Simulation summary

CsNa2TaSe4 (space group I-42m, no. 121) by AM05 (remark: without LO-TO splitting) -> highest zone-center phonon 273 cm-1